manganese iron sulfide Mn$_7$Fe$_2$S$_8$ (space group R$\bar{3}$m, No. 166) by DFT (r2SCAN) -> volume per atom 19.1 Å³/atom
SnGeSbP(100) surface (space group P4mm, No. 99) by r²SCAN+rVV10 -> electron work function 4.25 eV
HoScHg intermetallic (space group Pnma, No. 62), (210) surface by DFT (PBEsol) -> electron work function 3.69 eV
vanadium nitride V$_3$N$_2$ (space group R$\bar{3}$c, No. 167) by DFT (r2SCAN) -> E$_f$ -1.15 eV/atom
RbSn3Sb3 (space group Cmc21) by perturbation theory (r²SCAN) -> electronic dielectric constant supplied to AMSET 11.5
thallium niobium iodide TlNbI$_6$ (space group R3, No. 146) by G₀W₀@r²SCAN (with r²SCAN's spin-orbit coupling added) -> calculated min. direct gap (G0W0, incl. SOC) 1.21 eV, calculated difference between the direct and fundamental band gaps (G0W0+SOC) 0.00 eV
Al$_{16}$Sb$_{15}$Te (space group I$\bar{4}$3m, No. 217) by DFT (r2SCAN) -> shear modulus 21 GPa, tensile modulus 56 GPa
La$_4$Se$_2$O$_7$ (space group P$\bar{1}$, No. 2), temperature: 300 by Boltzmann equation in PET-MAD, on a structure that the potential relaxed and DFT didn't -> wave-like tunneling fraction of κ$_L$ at 300 K from the Boltzmann transport equation with a machine learning potential 35.99 %, Γ$_{4ph}$/Γ$_{total}$ of heat-carrying modes (300 K, BTE, ML potential) 20.3 %, MFP below which phonons contribute 50% of κ$_{lat}$ at 300 K (ML potential, BTE) 8.0 nm, BTE-calculated a-axis lattice thermal conductivity κ$_L$ at T = 300 K using a machine learning potential (MLP) 1.41 W/(m·K), lattice thermal conductivity along the b axis at 300 K from the Boltzmann transport equation with a machine-learning potential 1.44 W/(m·K), phonon thermal conductivity along the c axis at 300 K from the BTE with an ML potential 0.83 W/(m·K)